First-principles data

Mo(111) surface reaction step N(CH3)2(s) + N2H4(s) → HN(CH3)2(s) + NH2NH(s), with (s) denoting an adsorbed surface species
functional: rev-vdW-DF2
remark: not checked against measurements
ΔE of reaction with adsorbates at infinite separation: -0.54 eV

β-Ga2O3 (C2/m), Se on O's site, in its lowest form at each charge
functional: DD-r2SCAN
remark: not checked against measurements
lowest principal value of the force dipole tensor at defect charge q = +2, Fermi level at the top of the valence band (positive when it dilates the crystal): 6.9 eV
elastic dipole tensor, middle principal component, q = +2, EF at VBM, positive if the defect expands the lattice: 19.5 eV
largest eigenvalue of the defect force-dipole tensor at charge +2, with the Fermi level at the valence band edge (positive when the defect expands the lattice): 26.6 eV

Gd-substituted Al0.75Sc0.25N in the zinc blende structure, with a Gd cation site fraction of 12.5%, zero pressure, one Al30Sc12Gd6N48 SQS
functional: HSE06 on r2SCAN+rVV10 geometries
remark: not checked against measurements; 4f levels left out
valence band offset relative to the wurtzite phase (anion-aligned): -0.08 eV
CBM relative to wurtzite CBM (aligned at the anions): -0.66 eV

a-InGaZnO (In:Ga:Zn = 1:4:1), O atom (bonded to 2 Ga and 1 Zn; 2.56 Å from the defect) at an O vacancy holding one H (charge -1; as H on metal; the missing O was bonded to 1 In and 2 Ga; nearest metals Ga at 1.4 Å, In at 1.9 Å, Ga at 2.1 Å, In at 3.4 Å and Ga at 3.5 Å)
functional: r2SCAN
remark: such values missed their lab check; a learned potential made the glass; metals trap two of the electrons, and in HSE06 such forms are almost never as stable as charge +1; the sign means little, as η is near 1
¹⁷O quadrupolar coupling constant C_Q: -3.98 MHz
quadrupole asymmetry parameter η: 0.97

reaction Ta(N(CH3)2)5* → Ta(CH3NCH2)(N(CH3)2)4* + H* on Al-terminated Al3Ta(110)
functional: rev-vdW-DF2
remark: this method puts whole depositions too far uphill
ΔE of reaction with adsorbates at infinite separation: 0.01 eV

Si dangling bond with three C neighbors and an added H atom near the polar 4H-SiC/SiO2 interface, 0.8 Å from the SiO2/4H-SiC(0001) Si-face interface (interface 1), on the 4H-SiC side
functional: r2SCAN
remark: one site in one model; shallow levels aren't counted; a lower structure may be missing
lowest-energy charge state throughout the 4H-SiC gap: 0.00 e

Si adsorbed on Al/Ni-terminated NiAl(110), silicon coverage of 1.4 nm⁻², most stable position
functional: BEEF-vdW on rescaled rev-vdW-DF2 geometries
remark: the same calculation in rev-vdW-DF2 missed its lab check on pure metals
adsorption energy (Si taken from solid Si, negative if exothermic): 0.35 eV

InGaZnO4 in the amorphous state, O atom (bonded to 2 In, 1 Ga and 1 Zn; 3.99 Å from the defect) at an O vacancy holding one H (charge +1; as H on metal; the missing O was bonded to 2 Ga and 1 Zn; nearest metals Zn at 2.2 Å, Ga at 2.2 Å, Ga at 2.4 Å, Zn at 2.8 Å and Ga at 3.2 Å)
functional: HSE06 on r2SCAN geometries
remark: such values missed their lab check; a learned potential made the glass
¹⁷O quadrupolar coupling constant C_Q: 2.52 MHz

clean Cu(111), N atom (bonded to N and C, and to Cu of the surface) of intact adsorbed benzotriazole, coverage = 1.14/nm2
functional: r2SCAN ΔSCF on r2SCAN+rVV10 geometries
remark: not checked against measurements
core-level N 1s binding-energy shift (relative to N bonded to N and C in gaseous benzotriazole, after adding the adsorbate-free surface's work function): -0.90 eV
initial-state part of the N 1s shift (relative to N bonded to N and C in gaseous benzotriazole, after adding the adsorbate-free surface's work function): 2.56 eV
final-state (screening) part of the N 1s shift (relative to N bonded to N and C in gaseous benzotriazole, after adding the adsorbate-free surface's work function): -3.46 eV

amorphous Al2O3 surface bearing 7.2 OH groups per nm², reaction [C6H13S]* + MoO2Cl2 → Cl* + [C6H13S]MoO2Cl at a full inhibitor layer of hexanethiol (bound by HexSH + OH* → C6H13S* + H2O; 4.5 per nm²), less one molecule per cell,, 1.11 nm² periodic slab, gas held at 10 Pa
functional: transition-state theory on r2SCAN+rVV10
remark: not checked against measurements; from a constrained structure, not a true saddle; one patch of a glass that a learned potential made; the products lie above the transition state; the slab has a lower form; the top may be a constrained point on the way into the layer; with estimated vibrations
Arrhenius activation energy for reaction from the adsorbed state (400 °C): 0.64 eV
log₁₀ of the Arrhenius prefactor for the surface reaction starting from the adsorbed state, in s⁻¹, at 400 °C: 12.4
log10 of the surface reaction rate constant relative to the adsorbed state, k in s⁻¹, T = 400 °C: 7.6
base-10 logarithm of the reactive sticking coefficient, 400 °C: -5.8

interstitial H near the interface of amorphous Al2O3 on amorphous SiO2, 4.9 Å into the amorphous Al2O3 from interface 2, bonded to 1 O at charge +1, bonded to 2 Al at charge -1
functional: TASK
remark: one site in one model; includes a wider rearrangement of the stack; the H stays a proton, with its electrons on the stack's own atoms; not converged with the cell's size; the same calculation in HSE06 missed its lab check
effective electron correlation energy, U_eff, of the defect in charge state 0: -3.86 eV

monoclinic scandium rhodium carbide (Sc3RhC4) (C2/m, #12), structure optimized with r2SCAN, axes chosen so that b > a > c
functional: r2SCAN + Boltzmann transport with a constant mean free path
remark: this method missed its lab check; so anisotropic that a polycrystal's value can lie far from the mean
direction-averaged ordinary low-field Hall coefficient RH at 295 K (negative for electrons): 13.0 ×10⁻¹⁰ m³/C

wurtzite GaN (P63mc), Sb on Ga's site, net spin 0 μB at charge +2 and 1 μB at charge +1
functional: DD-r2SCAN
remark: such values missed their lab check
Franck–Condon energy EFC in final charge state +2, from the ground-state geometry of initial charge state +1: 0.96 eV
Huang–Rhys factor in charge state +2, starting from the geometry of charge state +1: 20
effective phonon frequency ħΩ for charge state +2 in the +2/+1 configuration coordinate diagram: 44 meV
effective phonon frequency ħΩ for charge state +1 in the +2/+1 configuration coordinate diagram: 38 meV
photoluminescence linewidth at 0 K for recombination of a valence-band hole with the defect in charge state +1: 0.52 eV

a-InGaZnO (In:Ga:Zn = 2:1:1), O atom (bonded to 3 In and 1 Zn at 2.08 to 2.25 Å), melt-quench model no. 4, without defects
functional: r2SCAN with semicore states
remark: such values missed their lab check; a learned potential made the glass
¹⁷O quadrupolar coupling constant C_Q: -2.63 MHz

the reaction Ti(N(CH3)2)3(Cp)* → Ti(cyclo[CCHCHCHCH])(N(CH3)2)3* + H* on Al-terminated γ-TiAl(110)
functional: rev-vdW-DF2
transition-state C–H bond length for the bond being broken: 1.43 Å
magnitude of the TS imaginary frequency with the slab atoms held fixed: 790 1/cm
net Bader charge on the adsorbate in the activated complex: -1.65 e
zero-point energy correction to the forward activation energy: -0.20 eV

oxygen vacancy near the a-ZrO2/a-SiO2 interface, a-ZrO2 side, 2.7 Å from interface 1, site with 3 Zr nearest neighbors
functional: TASK
remark: one site in one model; includes a wider rearrangement of the stack; not converged with the cell's size; a lower structure may be missing; the same calculation in HSE06 missed its lab check
effective electron correlation energy, U_eff, of the defect in charge state +1: 0.25 eV

O_i in a-In-Ga-Zn-O (In:Ga:Zn = 3:1:1), site with a peroxide configuration at q = 0, one O bonded to two In (2.19, 2.25 Å), the other to Zn (2.05 Å) and In (2.23 Å), EF at the CBM, referenced to ½O2
functional: HISS
remark: a learned potential made the glass; not checked against measurements, and a related check on crystals missed; one site in one model
energy of formation for charge state 0: 0.73 eV

BH2N(C(CH3)(NCH3))(CH3) adsorbed at the (10-15) facet of Ru
functional: rev-vdW-DF2
nearest surface Ru distance from adsorbate B: 2.24 Å
nearest surface Ru distance from adsorbate H: 1.74 Å
nearest surface Ru distance from adsorbate N: 2.08 Å
nearest surface Ru distance from adsorbate C: 2.12 Å
longest boron-hydrogen bond length in the adsorbate: 1.35 Å
B–N bond length in the adsorbate: 1.55 Å

a-InGaZnO (In:Ga:Zn = 2:1:3), O atom (bonded to 1 In, 2 Ga and 1 Zn; 2.77 Å from the defect) at an O vacancy holding one H (charge +1; as H on metal; the missing O was bonded to 2 In and 1 Zn; nearest metals Zn at 1.8 Å, In at 2.0 Å, In at 2.3 Å, In at 3.3 Å and Zn at 3.5 Å)
functional: r2SCAN
remark: not checked against measurements; a learned potential made the glass; without the cell's charged background, about 0.2 eV higher per unit of positive charge; with the core hole its sign may differ
initial-state chemical shift of the O 1s binding energy from its mean in the defect-free film: 0.39 eV
initial-state O 1s core-level binding energy shift relative to the same atom in the defect-free structure: -0.06 eV

anti-aligned PtS2 bilayer with a lateral offset midway between those of AbC AcB and AbC BaC stacking, +4% in-plane biaxial strain, sites labeled bottom to top, uppercase for anions and lowercase for cations
functional: HSE06-D3(BJ) on r2SCAN+rVV10 geometries
remark: not checked against measurements; sensitive to the layer spacing, which this method didn't relax
energy referenced to the AbC AcB stacking order: 39.89 meV per unit cell

m-HfO2, complex of a Sr atom occupying a Hf lattice site and H in an interstitial position, charge -1, C1 symmetry, local vibrational mode: the highest of 2, mainly a stretch of O-H
functional: r2SCAN
fraction of the mode's kinetic energy localized on the defect's H atom: 0.94
fraction of the mode's kinetic energy on one O atom 0.97 Å from the defect H atom: 0.06

a-In-Zn-O (cation ratio In:Zn = 1:5), Zn atom (neighbours O at 1.92, 1.96, 2.05 and 2.11 Å; H at 2.23 Å; nearest metal Zn at 2.97 Å; 2.23 Å from the defect) at interstitial H (charge 0; as H on metal; nearest metals Zn at 1.7 Å, Zn at 2.2 Å, Zn at 2.6 Å, In at 2.6 Å and Zn at 2.6 Å)
functional: LAK on r2SCAN geometries
remark: a learned potential made the glass; the isotropic part lacks core polarization; this form is never the stable one in HSE06
isotropic ⁶⁷Zn hyperfine coupling constant: -17.5 MHz
⁶⁷Zn hyperfine principal value (smallest in magnitude): -16.4 MHz
⁶⁷Zn hyperfine principal value (intermediate in magnitude): -16.6 MHz
largest-magnitude principal component of the zinc-67 hyperfine interaction: -19.4 MHz

clean TiN(100), surface Ti atom (bonded to 5 N, and to C of the adsorbate; level with the adsorbate-free surface's top heavy atom) beside reacted hexafluorobutadiene (split into C4F5 (on Ti) and F (on Ti)), coverage = 0.86/nm2
functional: r2SCAN ΔSCF on r2SCAN+rVV10 geometries
remark: its lab check passed, but had no case like this; other products may be lower
ΔEB(Ti 2p3/2) relative to the substrate line: 0.22 eV
Ti 2p3/2 core-level shift excluding final-state screening, relative to the same line of the substrate: 0.20 eV
Ti 2p3/2 final-state shift vs. the substrate line: 0.02 eV

H_i in a-In-Ga-Zn-O (In:Ga:Zn = 5:1:6), charge +1, hydroxyl O bonded to In at 2.10 and 2.26 Å, next O at 2.02 Å from H
functional: r2SCAN
remark: a learned potential made the glass; this method's wavenumbers just missed their lab check
harmonic wavenumber of the O–H stretching mode: 3480 1/cm
length of the O–H bond: 0.979 Å
QB(H): 0.59 e

β-Si3N4, O atom occupying a N lattice site, N site at Wyckoff 2c (3-fold axis), q = +1, without phonon–carrier scattering, defect density 1e20 cm⁻³
functional: PBEsol (partly with r2SCAN force constants) + T-matrix and Boltzmann transport
remark: the same calculation in r2SCAN missed its lab check on dopants that give free carriers; the defect's scattering is probably a little low; this method makes the pure crystal's conductivity far too high
κL (⊥ c, 300 K): 104 W/(m K)
lattice thermal conductivity along the c axis at 300 K: 241 W/(m K)

vacancy-compensated P21/c HfO2 with 12.5 cation% Al and 3.12% of the O sites empty (dopants filling adjacent cation layers in sequence, layer normal along c of the polar phase), variable-cell relaxation to zero stress, Hf28Al4O62 supercell
functional: PBEsol
remark: not checked against measurements
shortest edge length of the pseudo-cubic unit cell: 5.080 Å
pseudocubic lattice parameter bpc, with apc ≤ bpc ≤ cpc: 5.104 Å
long-axis lattice parameter of the pseudocubic cell: 5.287 Å

a-Ga-Zn-O (cation ratio Ga:Zn = 1:2), O atom (bonded to 1 Ga and 3 Zn; 3.27 Å from the defect) at interstitial H (charge +1; as a hydroxyl; nearest metals Zn at 2.5 Å, Zn at 2.5 Å, Zn at 2.5 Å, Zn at 2.9 Å and Ga at 2.9 Å)
functional: r2SCAN
remark: such values missed their lab check; a learned potential made the glass
¹⁷O quadrupolar coupling constant C_Q: -2.34 MHz
quadrupole asymmetry parameter η: 0.33

amorphous SiO2 surface bearing 4.1 OH groups per nm², reaction O-H* + AlMe3 → O-AlMe2* + CH4 (AlMe3 = trimethylaluminium) at a full inhibitor layer of bis(dimethylamino)dimethylsilane (bound by SiMe2(NMe2)2 + H* → SiC4H12N* + C2H7N; 2.1 per nm²), 1.45 nm² periodic slab, gas held at 10 Pa
functional: transition-state theory on optB88-vdW//r2SCAN+rVV10
remark: not checked against measurements; one patch of a glass that a learned potential made; the slab has a lower form; with estimated vibrations
Arrhenius activation energy for reaction from the adsorbed state (250 °C): 1.20 eV
log10 of the surface reaction rate constant relative to the adsorbed state, k in s⁻¹, T = 250 °C: 1.5
log kb (base 10, backward reaction, s⁻¹) at 250 °C: -5.1
base-10 logarithm of the reactive sticking coefficient, 250 °C: -5.5

reaction Rh(chd)* + O* → Rh(cyclo[CH2CHCHCHCHCH])* + OH* on Rh(211), chd: 1,3-cyclohexadiene
functional: RPBE//rev-vdW-DF2
remark: this method puts whole depositions too far uphill
ΔE of reaction with adsorbates at infinite separation: -0.45 eV

wurtzite Al0.75Sc0.25N with O on 12.5% of the anion sites and compensating vacancies on 4.17% of the cation sites, stress-free, one quasi-random Al34Sc12N42O6 cell, single domain
functional: r2SCAN
remark: the same calculation in r2SCAN+rVV10 missed its lab check
piezoelectric strain constant d33: 12.4 pm/V
piezoelectric strain constant d31: -4.5 pm/V
piezoelectric strain constant d15: -2.3 pm/V
d33,f with in-plane substrate clamping, along c: 8.11 pm/V

SiH3OC(CH3)(CHC(CH3)(O)) adsorbed on Sc/Si-terminated ScSi(010) (axes c < a < b)
functional: rev-vdW-DF2
remark: this method missed its lab check on binding energies; the program warned about an electronic state; a lower, chelated state may have been missed
harmonic-oscillator adsorption free energy at 10 Pa, 200 °C: -2.00 eV
harmonic-oscillator adsorption free energy at 10 Pa, 300 °C: -1.67 eV
harmonic-oscillator adsorption free energy at 10 Pa, 400 °C: -1.35 eV

prereaction adduct in the vapor-phase silylation GaF3 + Si2H6 → Ga(SiH3)F2 + SiH3F, singlet state
functional: PW6B95-D3(BJ)//ωB97X-D3(BJ)
remark: not checked against measurements
relative enthalpy ΔH at 298 K (isolated reactants taken as zero): -40.4 kJ/mol